Crystal & Space group & Case & Functional & Result \\
\hline
tetragonal Sc4GeSe3 & I4/mmm, tetragonal & - & r2SCAN meta-GGA & mass per unit volume 4.95 g/cm³; ΔE vs. competing phases -2 meV per atom; atomisation energy per atom 5.11 eV atom⁻¹; total density of states (TDOS) at E_F 0.41 per eV per atom \\
orthorhombic LaI2Br & Cmcm, orthorhombic & - & HSE06+D3 & magnetic moment per atom 0.0 μB per atom \\
tetragonal Ga2GeSe & I-42d, tetragonal & - & evGW0 & calculated bandgap 1.4 eV \\
(21-31)-oriented hexagonal SnRhTh surface & P-62m, hexagonal & - & r2SCAN meta-GGA & surface energy γ 1.3 J m-2 \\
hexagonal InMgY & P-62m, hexagonal & - & r2SCAN meta-GGA & phonon-limited resistivity at 300 K along the most conductive direction (r2SCAN, with any spin-orbit correction) 20.13 μΩ-cm \\
orthorhombic MoHfGe & Pnma, orthorhombic & - & r2SCAN meta-GGA & bulk modulus B 188 GPa \\
Hf3Zr & P63/mmc & (20-21) surface & r2SCAN meta-GGA & vacuum work function 3.9 eV \\
imiterite (Ag2HgS2) & P21/c & - & r2SCAN+rVV10 & shear modulus of elasticity 14 GPa; Young's modulus (Y) 41 GPa \\
monoclinic AlGaO3 & C2/m, monoclinic & - & r2SCANh & high-frequency dielectric constant 3.24; lowest Γ-point optical vibrational wavenumber 122 cm^-1; highest phonon frequency at Γ with the non-analytical term correction 864 cm^-1 \\
orthorhombic WF6 & - & - & DD-r2SCANH with spin-orbit coupling & energy by which the lowest direct gap exceeds the band gap with the DD-r2SCANH functional 0.00 eV \\
WCo3 & P-6m2 & - & r2SCAN meta-GGA & maximum local magnetic moment 1.98 Bohr magnetons; J_s 0.00 T; magnitude of the spin polarization at the Fermi level 0.00 %; energetic preference for ferromagnetism over the lowest-lying alternative ordering -5 meV per magnetic atom \\
orthorhombic CdAsP & I2_12_12_1, orthorhombic & - & Boltzmann equation in r2SCAN & ratio of coherence conductivity κ_c to total lattice thermal conductivity κ_L at 300 K (BTE with the r2SCAN functional) 1.84 %; κ_L,max/κ_L,min at 300 K (r2SCAN, BTE) 1.69; lowest directional κ_L at 300 K (r2SCAN, phonon BTE) 3.29 W/m-K; average phonon linewidth-to-frequency ratio at 300 K from the Boltzmann transport equation with r2SCAN 1.58 %; orientationally averaged κ_lat at 300 K from r2SCAN 4.23 W/m-K \\